Computed values

We ran rev-vdW-DF2 on Cd substituting for Mg in Mg2TaPd9 (space group P4/mmm) (1 in 8) and found that its DOS within ~0.4 eV of E_F is 0.702 states/eV per atom.
We ran r²SCAN on a boron-on-carbon substitution in Ti2CSb (space group R-3m, no. 166) (1-in-7 replacement) and found that its DOS within ~0.4 eV of E_F is 0.772 states/eV per atom.
We ran PBEsol on a tin-on-sulfur substitution in famatinite Cu3SbS4 (x_Sn = 25%) and found that its DOS within ~0.4 eV of E_F is 0.355 states/eV per atom.
We ran r²SCAN+rVV10 on neutral carbon in an interstitial position in Ti3B2 (titanium boride) (space group P4/mbm, no. 127) (simulation box of 30 atoms) and found that its DOS within ~0.4 eV of E_F is 0.816 states/eV per atom.
We ran PBEsol on Sc4SiTe3 (space group I4/mmm) and found that its DOS within ~0.4 eV of E_F is 0.455 states/eV per atom.
We ran rev-vdW-DF2 on an arsenic-on-sulfur substitution (site 3 of 7) in TaW3S7Te (space group P3m1, no. 156) (1-in-28 replacement) and found that its DOS within ~0.4 eV of E_F is 0.294 states/eV per atom.
When a neutral Ge interstitial in Ge7Si3C4 (space group Cm) (42-atom cell) is calculated with r²SCAN+D3(BJ), the DOS within ~0.4 eV of E_F is 0.152 states/eV per atom.
When Cr3Si (space group Pm-3n) is calculated with OFR2, the DOS within ~0.4 eV of E_F is 0.687 states/eV per atom.
When a platinum-on-titanium substitution in rock salt titanium nitride (1-in-27 replacement) is calculated with r²SCAN+SOC, the DOS within ~0.4 eV of E_F is 0.451 states/eV per atom.
We ran r²SCAN on a tantalum-on-nickel substitution in rhombohedral nickel carbide (x_Ta = 16.7%) (remark: doubtful: the average over energy may be far from the value at the Fermi level itself, and can even change the other way) and found that its DOS within ~0.4 eV of E_F is 0.539 states/eV per atom.
When MgCe (space group Pm-3m) is calculated with r²SCAN, the DOS within ~0.4 eV of E_F is 2.514 states/eV per atom, the degree of spin polarisation around E_F is 60.69 % and the largest atomic spin magnetic moment is 0.901 μB. As measured, MgCe (Pm-3m) has an ordered moment of 1.85 μB (CsCl type, for Ce, 4.2 K).
We ran SCAN on Zr3O (space group R-3c) and found that its DOS within ~0.4 eV of E_F is 0.543 states/eV per atom.
We ran rMS-RPBEl on a phosphorus-on-nitrogen substitution (site 2 of 5) in ordered Zr0.625Ti0.375N (space group P4/mmm, no. 123) (x_P = 6.25%) and found that its DOS within ~0.4 eV of E_F is 0.387 states/eV per atom.
We ran r²SCAN-L on ordered Hf0.25Zr1.75S (space group Cmc21, no. 36) (distant dopant pair) and found that its DOS within ~0.4 eV of E_F is 0.511 states/eV per atom.
When neutral carbon in an interstitial position in ZrBi intermetallic (space group P213, no. 198) (simulation box of 32 atoms) is calculated with PBEsol, the DOS within ~0.4 eV of E_F is 0.469 states/eV per atom.
When Ir2Ga intermetallic (space group P2/m, no. 10) is calculated with HSE06, the DOS within ~0.4 eV of E_F is 0.352 states/eV per atom.
We ran r²SCAN on CaNb11Au4 (space group Cc) (far pair) and found that its DOS within ~0.4 eV of E_F is 0.956 states/eV per atom and its pair interaction energy E_int (negative values indicate attraction) is -0.011 eV.
When an arsenic-on-silicon substitution (site 3 of 5) in Si5C (space group P2/m, no. 10) (1-in-20 replacement) is calculated with PBEsol, the DOS within ~0.4 eV of E_F is 0.144 states/eV per atom.
We ran HSE12 on Ta substituting for Y in LaY2In9 (space group P4/mmm) (1 in 4) and found that its DOS within ~0.4 eV of E_F is 0.370 states/eV per atom.
When TaWS4 (tantalum tungsten sulfide) (space group Pmmn, no. 59) is calculated with rev-vdW-DF2, the DOS within ~0.4 eV of E_F is 0.438 states/eV per atom.
When a cobalt-on-rhodium substitution in CrRh intermetallic (space group P4/mmm, no. 123) (1-in-16 replacement) is calculated with r²SCAN, the DOS within ~0.4 eV of E_F is 0.962 states/eV per atom.
When a tungsten-on-molybdenum substitution (site 3 of 3) in Mo3Rh5 intermetallic (space group Amm2, no. 38) (1-in-12 replacement) is calculated with HSE06, the DOS within ~0.4 eV of E_F is 0.545 states/eV per atom.
When a selenium-on-boron substitution in AlB2-type manganese diboride (space group P6/mmm, no. 191) (1-in-16 replacement) is calculated with PBEsol, the DOS within ~0.4 eV of E_F is 0.445 states/eV per atom, the degree of spin polarisation around E_F is -0.30 %, the total spin moment per cell is 0.177 μB and the largest atomic spin magnetic moment is 2.080 μB.
When Ti substituting for Ru in RuCuO4 (space group Pnc2) (1 in 4) is calculated with r²SCAN+rVV10 (remark: doubtful: the cells may be in different spin or electronic states, so their differences needn't come from the stated change), the DOS within ~0.4 eV of E_F is 0.328 states/eV per atom, the degree of spin polarisation around E_F is 13.24 % and the total spin moment per cell is 2.026 μB.
We ran optB88-vdW on Hf3SSe3Te2 (space group Cm, no. 8) and found that its DOS within ~0.4 eV of E_F is 0.139 states/eV per atom.
When Ti5FeN6 (titanium iron nitride) (space group C2/m, no. 12) is calculated with HSE06 (remark: not the ground state), the DOS within ~0.4 eV of E_F is 0.268 states/eV per atom, the degree of spin polarisation around E_F is -6.48 % and the largest atomic spin magnetic moment is 3.566 μB.
When a neutral native hafnium interstitial in HfZrVS6 (hafnium zirconium vanadium sulfide) (space group R3, no. 146) (simulation box of 36 atoms) is calculated with vdW-DF-C09, the DOS within ~0.4 eV of E_F is 0.394 states/eV per atom, the degree of spin polarisation around E_F is 86.45 %, the total spin moment per cell is 7.984 μB and the largest atomic spin magnetic moment is 1.671 μB.
We ran HISS on an arsenic-on-antimony substitution in CaPtSb (calcium platinum antimonide) (space group Pnma, no. 62) (x_As = 12.5%) and found that its DOS within ~0.4 eV of E_F is 0.306 states/eV per atom.
When BaLa2Co (space group R3m) is calculated with HSE06, the DOS within ~0.4 eV of E_F is 0.834 states/eV per atom.
When Ca6PdSb2 (calcium palladium antimonide) (space group P-62m, no. 189) is calculated with r²SCAN, the DOS within ~0.4 eV of E_F is 0.551 states/eV per atom.
When Rh2Ga2Ge (rhodium gallium germanide) (space group P-3m1, no. 164) is calculated with PBEsol, the DOS within ~0.4 eV of E_F is 0.516 states/eV per atom.
When Al substituting for Fe in MnFeSi (space group P-62m) (16.7% Al) is calculated with r²SCAN, the DOS within ~0.4 eV of E_F is 0.348 states/eV per atom, the degree of spin polarisation around E_F is -44.20 %, the total spin moment per cell is 26.52 μB and the largest atomic spin magnetic moment is 3.191 μB.